With transition-state theory on r2SCAN+rVV10, we obtain for the reaction O-H* + CoCp2 → O-Co(C5H5)* + CpH (CoCp2 = bis(cyclopentadienyl)cobalt) at a full inhibitor layer of bis(dimethylamino)dimethylsilane (bound by SiMe2(NMe2)2 + H* → SiC4H12N* + C2H7N; 2.1 per nm²), less one molecule per cell, on amorphous SiO2 with 4.1 OH per nm² (1.45 nm² cell, gas at 10 Pa) (remark: not checked against measurements; from a constrained structure, not a true saddle; one patch of a glass that a learned potential made; the reference layer relaxed to a lower form; the slab has a lower form; with estimated vibrations) a log10 of the net rate per site in s⁻¹ at 150 °C, ignoring competing reactions of -10.0, a log10 of the net rate per site in s⁻¹ at 250 °C, ignoring competing reactions of -8.3 and a log10 of the net rate per site in s⁻¹ at 350 °C, ignoring competing reactions of -7.1.